Q: What does harmonic transition-state theory on RPBE//rev-vdW-DF2 give for the reaction of adsorbed N(CH3)2 with adsorbed NH3 to form adsorbed HN(CH3)2 and NH2 on W(110)?
A: The log10 of the forward rate constant in s⁻¹ (200 °C, per site at unit coverages) is 5.7, the log10 of the forward rate constant in s⁻¹ (300 °C, per site at unit coverages) is 6.8, the log10 of the forward rate constant in s⁻¹ (400 °C, per site at unit coverages) is 7.6 and the log10 of the backward rate constant in s⁻¹ (300 °C, per site at unit coverages) is 6.0.

Task: estimate the harmonic transition-state theory on RPBE//rev-vdW-DF2 result for the reaction Rh(C2H4)2(acac)* + O* → Rh(C2H4)2* + CH3C(O)2CHC(CH3)O* on Rh(111) (acac: acetylacetonate) (remark: only an estimate, as no saddle converged).
Answer: log10 of the forward rate constant in s⁻¹ (200 °C, per site at unit coverages) 0.6, log10 of the forward rate constant in s⁻¹ (300 °C, per site at unit coverages) 3.0, log10 of the forward rate constant in s⁻¹ (400 °C, per site at unit coverages) 4.7 and log10 of the backward rate constant in s⁻¹ (300 °C, per site at unit coverages) 5.5